First-principles data

mBEEF predicts that V3Cr4W [Im-3m] (remark: doubtful: it includes the strain energy of another functional's geometry) has an energy of mixing from V3W5 and V3Cr5 in the Im-3m structure of -7.407 meV/atom.
mBEEF predicts that V₃Cr₂W₃ [Fmmm] (remark: doubtful: it includes the strain energy of another functional's geometry) has an energy of mixing from V3W5 and V3Cr5 in the Im-3m structure of 49.34 meV/atom.